First-principles data

Ga3AlN2As2 (P3m1), neutral interstitial As, supercell size: 32 atoms
functional: vdW-DF-C09
electronic DOS in a window of about ±0.4 eV centered on the Fermi energy: 0.174 states/eV per atom

Co3Se4(001) slab (C2/m), 10.6-Å-thick slab
functional: DFT (PBEsol)
electronic DOS in a window of about ±0.2 eV centered on the Fermi energy: 0.908 states/eV per atom
maximum local spin moment: 0.000 Bohr magnetons

LaYO3(010) slab (P2_1/m), 3.8-Å-thick slab
functional: DFT-LDA
electron affinity χ: 1.8 eV

HgZn4Se4Te(100) slab (Imm2), 6.3-Å-thick slab
functional: AM05
electron affinity χ: 3.9 eV

NiAg2Al3 (P4/mmm)
functional: DFT (PBE)
electronic DOS in a window of about ±0.4 eV centered on the Fermi energy: 0.282 states/eV per atom

andalusite (Al2SiO5), neutral O vacancy (site 1 of 4), supercell size: 32 atoms
functional: DFT (PBE)
mean outward relaxation of the nearest neighbours around the defect: -0.137 Å
greatest distance moved by any host atom: 0.275 Å

ScTaInC (P6_3mc), neutral Sc on the Ta site, +0.8% biaxial strain in the (0001) plane, 32-atom supercell
functional: DFT (PBEsol)
electronic DOS in a window of about ±0.4 eV centered on the Fermi energy: 0.364 states/eV per atom

Pt2CuZn (Fm-3m), (110) surface, 4.2 Å film
functional: DFT (PBEsol)
electron work function: 5.2 eV

FeAs4 (C2/c)
functional: DFT (PBEsol)
cell volume per atom: 18 Å³/atom

Al2SbAs (P-4m2), neutral As vacancy, supercell size: 32 atoms
functional: DFT (PBE)
mean outward relaxation of the nearest neighbours around the defect: -0.240 Å
greatest distance moved by any host atom: 0.291 Å

L12 AlFe3(111) slab, 10.4-Å-thick slab
functional: DFT-LDA
computed band gap E_g: 0.0 eV
experiment: bulk AlFe3 (Fm-3m): band gap 0 eV (metallic, no gap)

C54 TiSi2 (Fddd), (100) surface, 6.0 Å film
functional: r2SCAN meta-GGA
electron work function: 4.0 eV
experiment: TiSi2 (Fddd): work function 4 eV